compound	symmetry	method	remark	magnetic moment per atom [μ_B/atom]
rhombohedral RbUSe2	R-3m, no. 166	DFT (PBE)	-	0.75
KY(SO4)2	P-3m1	DFT (r2SCAN)	-	0.00
rhombohedral Ba2Au	R-3m, no. 166	DFT (r2SCAN)	-	0.00
tetragonal K7Co8O16	P4mm, no. 99	r2SCAN+U	the magnetic order is undecided	0.01
rhombohedral nickel orthotellurate	R-3, no. 148	r2SCANh	-	0.00
tetragonal ErBi2O4Cl	P4/mmm, no. 123	r2SCAN+rVV10	4f moments left out	0.00
orthorhombic Cr2TaWO8	Imm2, no. 44	DFT (r2SCAN)	-	0.00
Co3CdN	Pm-3m	DFT (r2SCAN)	-	0.75
hexagonal YNb4Fe6Be2	P6/mmm, no. 191	DFT (r2SCAN)	-	0.80
monoclinic zinc metaphosphate	P2_1, no. 4	DFT (r2SCAN)	-	0.00
triclinic NaAg4Mn2Cl12	P-1, no. 2	r2SCAN+U+rVV10	-	0.05
Sb2Te3	P4/nmm	r2SCAN+D4	-	0.00
rhombohedral Sr2Au5Cd12	R-3m, no. 166	DFT (r2SCAN)	-	0.00
pyrophyllite (AlSi2O5(OH))	P-1, no. 2	r2SCAN+rVV10	-	0.00
Ca2MgSi2O7	P21/c	DFT (r2SCAN)	-	0.00
cubic Cs2RbVCl6	Fm-3m, no. 225	r2SCAN+U	-	0.20
RuIrZn2	R-3m	DFT (r2SCAN)	-	0.00
orthorhombic Na2Mo6O17	Immm, no. 71	DFT (r2SCAN)	the magnetic order is undecided	0.02
monoclinic Y3BiSe2S4	P2_1/m, no. 11	r2SCAN+D4	-	0.00
CaCr2Te4	Imma	DFT (r2SCAN)	-	0.86
KMn2Se2	Fmmm	DFT (r2SCAN)	-	0.00
trigonal ordered Ta0.5Nb0.5Te2	P-3m1, no. 164	r2SCAN+D4	-	0.00
Zr2TiMo3	R-3m	DFT (PBE)	-	0.00
monoclinic CsSbS2	C2/c, no. 15	DFT (PBE)	-	0.00
trigonal Ba3(CN2)2Te	P-3m1, no. 164	DFT (r2SCAN)	-	0.00
beta-Cu2P2O7	C2/m	vdW-DF3-opt2	-	0.00
tetragonal Na2MgC4	I-4m2, no. 119	DFT (r2SCAN)	-	0.00
CuF2	Pna21	DFT (r2SCAN)	-	0.00
tetragonal PbAu2SeS	P4_1, no. 76	r2SCAN+rVV10	-	0.00
rhombohedral LiBiPoBr2	R3m, no. 160	optB86b-vdW	-	0.00
orthorhombic CaAu2	Imma, no. 74	DFT (r2SCAN)	-	0.00
NaLuF4	I41/a	DFT (PBE)	-	0.00